Calculated properties

DFT (PBEsol) predicts that Cu1 F6 Na1 Ti1 (P312, No. 149) has a longitudinal speed of sound in a polycrystal of 5.088 km/s, a transverse speed of sound in a polycrystal of 2.422 km/s and an elastic Debye temperature of 353.2 K. DFT (PBEsol) gives C4 N1 O1 Zr6 (C2/m, No. 12) a longitudinal speed of sound in a polycrystal of 8.170 km/s, a transverse speed of sound in a polycrystal of 4.955 km/s and an elastic Debye temperature of 703.5 K. PET-OMAD-S (machine-learned potential) gives Ge2 Ir1 (Fm$\bar{3}$m, No. 225) a longitudinal speed of sound in a polycrystal of 4.256 km/s, a transverse speed of sound in a polycrystal of 1.597 km/s and an elastic Debye temperature of 209.6 K. DFT (r2SCAN) gives H1 Na3 Se1 (Pm$\bar{3}$m, No. 221) a longitudinal speed of sound in a polycrystal of 4.758 km/s, a transverse speed of sound in a polycrystal of 2.959 km/s and an elastic Debye temperature of 369.1 K.